Calculated properties

Formula	Space group	Case	Functional	Remark	Result	experiment
alpha-quartz SiO2	-	Fe-on-Si substitution, spin-2 center in the -2 charge state, symmetry close to C2	PBEsol on HSE06 geometries	-	N↑ − N↓ summed over all Fe atoms 3.61 electrons; N↑ − N↓ summed over all O atoms 0.36 electrons; N↑ − N↓ summed over all Si atoms 0.03 electrons	-
gaseous Mo(PH3)	-	name: (phosphine)molybdenum	PBE0-D3(BJ)//ωB97X-D3(BJ)	not checked against measurements; the ion is at best metastable	vertical electron detachment energy of the anion 0.24 eV	-
gaseous MgCp(NCO)	-	name: (cyclopentadienyl)(isocyanato)magnesium	binary-encounter-Bethe (BEB) theory on Hartree-Fock orbitals with an ωB97M-V threshold	not checked against measurements	rate coefficient for ionization by electron impact (Maxwell–Boltzmann distribution, k_BT_e = 2 eV) 5e-16 m³/s; rate coefficient for ionization by electron impact (Maxwell–Boltzmann distribution, k_BT_e = 3 eV) 3.7e-15 m³/s; rate coefficient for ionization by electron impact (Maxwell–Boltzmann distribution, k_BT_e = 5 eV) 2.2e-14 m³/s; rate coefficient for ionization by electron impact (Maxwell–Boltzmann distribution, k_BT_e = 10 eV) 1.1e-13 m³/s	-
CH3CH* + O* → CH3C* + OH* on Ru(10-11)	-	-	rev-vdW-DF2	this method missed its lab check	ΔE‡ from the separately adsorbed reactants 0.99 eV	-
amorphous In-Zn oxide (In:Zn = 5:1)	-	In atom (bonded to 6 O; to 5 O without the defect; 3.80 Å from the defect) at an O vacancy holding two H (charge 0; as two H on metals; the missing O was bonded to 3 In; nearest metals In at 2.0 Å, In at 2.1 Å, In at 2.3 Å, In at 2.8 Å and In at 3.3 Å)	r²SCAN	not checked against measurements; a learned potential made the glass; with the core hole its sign may differ	initial-state In 1s core-level binding energy shift relative to the In average in the defect-free film 0.27 eV; initial-state contribution to the In 1s binding energy shift, referenced to the same atom with no defect present 0.02 eV	-
non-crystalline Si3N4 with 4.3 surface NH2 and 4.3 surface NH per square nanometer	-	tetrakis(dimethylamido)hafnium adsorbed on a full inhibitor layer of trichloro(propyl)silane (bound by Si(nPr)Cl3 + H* → SiC3H7Cl2* + HCl; 2.6 per nm²), slab cell with a surface area of 1.16 nm²	HSE06-D3(BJ)//r2SCAN+rVV10	not checked against measurements; one patch of a glass that a learned potential made; the slab has a lower form	molecular adsorption energy (negative if bound) -0.83 eV	-
Co-Al compound CoAl	Pm-3m	freestanding 0.73-nm-thick (111)-oriented thin film, 9 atomic layers thick, Al-terminated top and bottom, current in the [1-21] direction at 300 K	GGA-PBEsol	not checked against measurements	conductance per unit width in the ballistic limit (Fermi energy shifted by -0.2 eV) 8.27 G₀/nm; conductance per unit width in the ballistic limit (Fermi energy shifted by -0.1 eV) 7.68 G₀/nm; conductance per unit width in the ballistic limit (Fermi energy shifted by +0.1 eV) 6.39 G₀/nm; conductance per unit width in the ballistic limit (Fermi energy shifted by +0.2 eV) 6.05 G₀/nm	-
a-InGaZnO4 (low density, 5.53 g/cc)	-	O atom (of a hydroxyl; neighbours Ga at 1.91 Å (which has 4 O), Zn at 2.01 Å (4 O), In at 2.41 Å (6 O); H at 0.996 Å; 1.0 Å from the defect) at interstitial H (charge +1; as a hydroxyl; nearest metals Zn at 2.4 Å, Ga at 2.5 Å, Ga at 2.5 Å, In at 2.6 Å and In at 3.0 Å)	r2SCAN ΔSCF	a learned potential made the glass; without the cell's charged background, about 0.2 eV higher per unit of positive charge	O 1s BE shift vs. mean O BE of the defect-free film 1.85 eV	-
bare monoclinic HfO2(-111)	-	one impact of a neutral 35 eV Ar atom, incident along the normal, aimed at a point 0.1 Å from the middle of the widest gap between the top atoms, on a line that passes 0.30 Å from O 2.0 Å below the top and 1.78 Å from Hf 1.5 Å below the top, slab at 0 K	r2SCAN molecular dynamics	not checked against measurements; one trajectory, not a mean	number of the slab's bonds left broken (between the atoms that remain, after relaxing) 5; number of new bonds in the slab (between the atoms that remain, after relaxing) 6	-
clean Mo(110)	-	reaction MoO2(acac)2 → MoO(acac)2* + O* (MoO2(acac)2 = bis(acetylacetonato)dioxomolybdenum), slab cell with a surface area of 1.54 nm²	rev-vdW-DF2//r2SCAN+rVV10	r2SCAN+rVV10 missed its lab check on barriers; a higher saddle may lie on the way; a lower path may exist; an unconfirmed saddle; other bonds change too	ETS − E(separated reactants) -5.70 eV; largest on-path barrier, referenced to a local minimum along the path 0.00 eV	-
*Mo(NH2)(CO)4 → *Mo(NH2)(CO)3 + *CO on β-Mo2N(001) (Mo/N-terminated)	-	-	r2SCAN+rVV10//rev-vdW-DF2	the same calculation in rev-vdW-DF2 missed its lab check	activation energy (Ea) relative to the adsorbed reactant state 0.14 eV	-
gaseous AsBr2	-	-	ωB97M-V//PBE0-D3(BJ)	-	ground-state spin multiplicity, M = 2S + 1 2	-
Ir(111) (one adatom)	-	reaction Ir(hfac)* + Hhfac(g) → Ir(hfac)2* + 0.5 H2(g) at the added Ir atom (originally bonded to 3 Ir), A = 1.59 nm² per surface cell	RPBE//r2SCAN+rVV10	not checked against measurements	reaction energy of ligand uptake 1.85 eV	-
oxygen interstitial defect in a-In-Ga-O, In/Ga = 3/1	-	at a site where it rests at charge 0 as a peroxide ion, with O bonded to Ga at 2.03 Å, Ga at 2.03 Å, In at 2.22 Å, and O bonded to In at 2.25 Å, In at 2.29 Å	HSE	a learned potential made the glass; not checked against measurements, and a related check on crystals missed; a single hole may be bound too weakly; one site in one model	charge-state transition level (0/-) under the CBM 0.19 eV; charge-state transition level (-/2-) under the CBM 1.41 eV; charge-state transition level (0/-) referenced to the VBM 2.18 eV; charge-state transition level (-/2-) referenced to the VBM 0.96 eV	-
unsupported 8-cation-layer (011) slab cleaved from ferroelectric o-ZrO2 (Pca21)	-	1×2 slab, polar c axis, OH⁻ and H⁺ adsorbed on the positive and negative faces respectively, 1 of each per 76 Å² cell	r2SCAN+rVV10	not checked against measurements	ECoN in cation layer 1 (numbered from the positive face of the polarization) 5.7; ECoN in cation layer 2 (numbered from the positive face of the polarization) 6.5; ECoN in cation layer 3 (numbered from the positive face of the polarization) 6.2; ECoN in cation layer 4 (numbered from the positive face of the polarization) 6.4; ECoN in cation layer 5 (numbered from the positive face of the polarization) 6.3; ECoN in cation layer 6 (numbered from the positive face of the polarization) 6.3	-
clean (100)-oriented TiN surface	-	reaction SiMe3(OMe) → C4H11OSi* + H* (by C-H scission, with the H going to the surface's N; SiMe3(OMe) = methoxytrimethylsilane), supercell area 1.16 nm², p_gas = 10 Pa	transition-state theory on rev-vdW-DF2//r2SCAN+rVV10	this method missed its lab check on sticking probabilities; with estimated vibrations	decadic logarithm of the rate coefficient in s⁻¹ for reaction out of the adsorbed state at 250 °C 4.1	-
gaseous AlCl3(SMe2)	-	name: trichloro(dimethyl sulfide)aluminium	binary-encounter-Bethe (BEB) theory on Hartree-Fock orbitals with an ωB97M-V threshold	not checked against measurements	total electron impact ionisation cross-section at 100 eV 19.5 Å²; total electron impact ionisation cross-section at 200 eV 15.1 Å²; total electron impact ionisation cross-section at 500 eV 8.63 Å²; total electron impact ionisation cross-section at 1000 eV 5.17 Å²	-
gas-phase dissociation PHMe2 → PMe2 + H	-	-	B2GP-PLYP-D3(BJ)//ωB97X-D3(BJ)	not checked against measurements	bond strength (BDE, 0 K) 3.28 eV	-
a regular Hf-O bond near the interface of amorphous HfO2 on amorphous In3GaZn2O8	-	1.7 Å into the amorphous HfO2 from interface 1, total charge 0, reaction: among the atoms of Hf-O + H2, a step that breaks Zn-O and H-H and forms In-H, Zn-O and O-H	RPBE	one path at one site in one model; not checked against measurements	initial-state energy relative to the isolated neutral site and gas-phase H2 0.70 eV; energy of the reaction-path end point relative to the neutral site and H2 at infinite separation 0.74 eV	-
diamond cubic Si	-	complex formed by an interstitial F atom and a Si vacancy, charge -1, Cs symmetry, local vibrational mode: the only one, mainly a stretch of Si-F	PBEsol at r2SCAN's lattice	the ground state's spin is unsure	vibrational wavenumber in the harmonic approximation using a cell with 64 sites and a single k point 719 1/cm	-
Rh	Fm-3m	(211) surface plane	optB88-vdW//rev-vdW-DF2	not checked against measurements	work function φ 5.2 eV	Rh (fcc, Fm-3m): work function 4.98 eV (298 K)
cyclo[CH(SiH3)CHCHCHCH] adsorbed on Si-terminated NiSi2(111)	-	-	rev-vdW-DF2	this method missed its lab check on binding energies	ΔG_ads (harmonic approximation, 200 °C, 10 Pa) 0.09 eV; ΔG_ads (harmonic approximation, 300 °C, 10 Pa) 0.38 eV; ΔG_ads (harmonic approximation, 400 °C, 10 Pa) 0.66 eV	-
bixbyite In2O3	Ia-3	N-on-O substitution, charge +2, C1 symmetry, local vibrational mode: the only one, mainly a stretch of O-N	r²SCAN	its lab check passed, but had no case like this	harmonic vibrational frequency 958 1/cm; harmonic frequency ω with nitrogen-15 substituted for the defect's nitrogen-14 atom 941 1/cm; ¹⁸O-labelled mode wavenumber in the harmonic approximation (label replacing one ¹⁶O at 1.41 Å from the N of the defect) 934 1/cm	-
amorphous ternary oxide containing gallium and zinc in a mole ratio of 1 to 1	-	Zn atom (bonded to 4 O; to 5 O without the defect; 3.39 Å from the defect) at an O vacancy holding one H (charge +1; as H on metal; the missing O was bonded to 1 Ga and 3 Zn; nearest metals Zn at 1.7 Å, Zn at 1.8 Å, Zn at 2.6 Å, Ga at 3.2 Å and Ga at 3.2 Å)	r²SCAN	such values missed their lab check; a learned potential made the glass; includes a lasting rearrangement of the glass; the sign means little, as η is near 1	⁶⁷Zn quadrupolar coupling constant C_Q -13.3 MHz; quadrupolar asymmetry 0.99	-